With DFT-r2SCAN, we obtain for Au$_2$GeP$_2$ (#12) an ε$_2$ at 0.5 eV excluding the intraband (Drude) term of 30, an ε$_2$ at 0.75 eV excluding the intraband (Drude) term of 23, an ε$_2$ at 1 eV excluding the intraband (Drude) term of 13, an ε$_2$ at 1.25 eV excluding the intraband (Drude) term of 11, an ε$_2$ at 1.5 eV excluding the intraband (Drude) term of 13 and an ε$_2$ at 2 eV excluding the intraband (Drude) term of 15.

Calculations on Sn$_3$Rh$_2$NiSc$_3$ (#189) with DFT-r2SCAN yield an ε$_2$ at 0.5 eV excluding the intraband (Drude) term of 28, an ε$_2$ at 0.75 eV excluding the intraband (Drude) term of 8.0, an ε$_2$ at 1 eV excluding the intraband (Drude) term of 8.5, an ε$_2$ at 1.25 eV excluding the intraband (Drude) term of 30, an ε$_2$ at 1.5 eV excluding the intraband (Drude) term of 25 and an ε$_2$ at 2 eV excluding the intraband (Drude) term of 21.

Calculations on Y2RhGa8 (P4/mmm) with DFT-r2SCAN yield an ε$_2$ at 3 eV excluding the intraband (Drude) term of 15 and an ε$_2$ at 5 eV excluding the intraband (Drude) term of 7.2.

With r²SCAN+rVV10, we obtain for TiIn$_3$Y$_3$S$_8$ (#166) an ε$_2$ at 3 eV excluding the intraband (Drude) term of 5.3 and an ε$_2$ at 5 eV excluding the intraband (Drude) term of 11.

With DFT-r2SCAN, we obtain for Rh$_9$LaBa$_2$ (#166) an ε$_2$ at 0.5 eV excluding the intraband (Drude) term of 127, an ε$_2$ at 0.75 eV excluding the intraband (Drude) term of 57, an ε$_2$ at 1 eV excluding the intraband (Drude) term of 45, an ε$_2$ at 1.25 eV excluding the intraband (Drude) term of 39, an ε$_2$ at 1.5 eV excluding the intraband (Drude) term of 35 and an ε$_2$ at 2 eV excluding the intraband (Drude) term of 23.

With DFT-r2SCAN, we obtain for Ag1 Al2 Pr1 (R-3m, rhombohedral) an ε$_2$ at 3 eV excluding the intraband (Drude) term of 16 and an ε$_2$ at 5 eV excluding the intraband (Drude) term of 7.1.

Calculations on InIrGe (#62) with DFT-r2SCAN yield an ε$_2$ at 3 eV excluding the intraband (Drude) term of 13 and an ε$_2$ at 5 eV excluding the intraband (Drude) term of 13.

Calculations on ZrTi5C6 (C2/m) with DFT-r2SCAN yield an ε$_2$ at 0.5 eV excluding the intraband (Drude) term of 34, an ε$_2$ at 0.75 eV excluding the intraband (Drude) term of 32, an ε$_2$ at 1 eV excluding the intraband (Drude) term of 26, an ε$_2$ at 1.25 eV excluding the intraband (Drude) term of 21, an ε$_2$ at 1.5 eV excluding the intraband (Drude) term of 19 and an ε$_2$ at 2 eV excluding the intraband (Drude) term of 17.

With DFT-r2SCAN, we obtain for Sc3Sb2S (P-3m1) an ε$_2$ at 3 eV excluding the intraband (Drude) term of 11 and an ε$_2$ at 5 eV excluding the intraband (Drude) term of 7.4.

With DFT-r2SCAN, we obtain for FeNi$_2$S$_4$ (#227) an ε$_2$ at 0.5 eV excluding the intraband (Drude) term of 25, an ε$_2$ at 0.75 eV excluding the intraband (Drude) term of 12, an ε$_2$ at 1 eV excluding the intraband (Drude) term of 14, an ε$_2$ at 1.25 eV excluding the intraband (Drude) term of 7.8, an ε$_2$ at 1.5 eV excluding the intraband (Drude) term of 16 and an ε$_2$ at 2 eV excluding the intraband (Drude) term of 18.

Calculations on TaRhZn (P63/mmc) with DFT-r2SCAN yield an ε$_2$ at 0.5 eV excluding the intraband (Drude) term of 31, an ε$_2$ at 0.75 eV excluding the intraband (Drude) term of 31, an ε$_2$ at 1 eV excluding the intraband (Drude) term of 28, an ε$_2$ at 1.25 eV excluding the intraband (Drude) term of 31, an ε$_2$ at 1.5 eV excluding the intraband (Drude) term of 32 and an ε$_2$ at 2 eV excluding the intraband (Drude) term of 22.

Calculations on Ca2MgGa7 (P-4m2) with DFT-r2SCAN yield an ε$_2$ at 3 eV excluding the intraband (Drude) term of 21 and an ε$_2$ at 5 eV excluding the intraband (Drude) term of 5.5.